Computed values

AlGa$_{3}$Ge$_{4}$O$_{14}$ (space group No. 1) was studied in DFT (r2SCAN), where its average distance between Ga and its 5 nearest neighbours equals 1.922 Å.

Within DFT (r2SCAN), WGaSe4 (space group C2/m) is found to have an average distance between Ga and its 5 nearest neighbours of 2.513 Å.

AlGa$_{7}$Ge$_{4}$O$_{20}$ (space group No. 3) was studied in DFT (r2SCAN), where its average distance between Ga and its 5 nearest neighbours equals 1.947 Å and its average distance between Al and its 5 nearest neighbours equals 1.918 Å.